At the GGA-PBE level, the zinc indium aluminum oxide Zn2InAl3O8 (Cm) shows an electron effective mass of 0.28 m0. At the optB88-vdW level, the (010) surface plane of indium gallium aluminum phosphide InGaAlP3 (Imm2) (6.0 Å film) shows a calculated electronic band gap of 0.53 eV. At the r²SCAN level, neutral P on the Nb site (site 1 of 3) in TaNb3AsP3 (Cm) (24-atom cell) shows an average outward displacement of the defect's nearest neighbors of 0.006 Å and a largest displacement magnitude among host-lattice atoms of 0.113 Å. According to GGA-PBEsol, the tantalum ruthenium oxide TaRuO4 (Pmmm) has an average volume per atom of 11.1 Å^3/atom. At the r²SCAN level, SnGe2SiO8 (C2) shows a mean nearest-neighbour (NN) distance of germanium for a coordination number of 4 of 1.747 Å and a mean nearest-neighbour (NN) distance of tin for a coordination number of 4 of 1.955 Å. At the GGA-PBE level, the tantalum titanium silicide Ta3Ti5Si8 (Pmm2) shows an E_f of -0.42 eV per atom. According to LDA, P substituting for N in rock-salt InN (Fm-3m) (1 in 16) has a near-Fermi-level density of states (DOS, window half-width ≈ 0.4 eV) of 0.076 states/eV per atom. According to GGA-PBE, In2GaAsSb2(100) surface (Imm2) (8.9 Å film) has an ionization potential of 4.60 eV. According to GGA-PBE, a (10-10)-oriented film of tantalum niobium nitride TaNb2N3 (about 7 Å thick ({11-20} on the underlying hexagonal axes), with As for the outermost N) has a mean NN distance of 2.309 Å, a height difference Δz between the highest and lowest atoms of 7.703 Å and a nearest-neighbour distance from a substitution site to the rest of the slab of 2.709 Å. At the MACE-MPA-0+D3(BJ) (machine-learned potential) level, the (110) surface plane of yttrium scandium indium nitride Y2Sc2InN5 (I4mm) (7.0 Å film) shows a surface energy of 1.38 J/m^2. At the LDA level, Si4Ge3C (P-43m) shows a near-Fermi-level density of states (DOS, window half-width ≈ 0.4 eV) of 0.084 states/eV per atom. At the LDA level, the neutral Ta vacancy in TaWS2Se2 (P-6m2) (24-atom cell, from the pure elements) (remark: doubtful: it includes the strain energy of another functional's geometry) shows an E_form of 3.84 eV.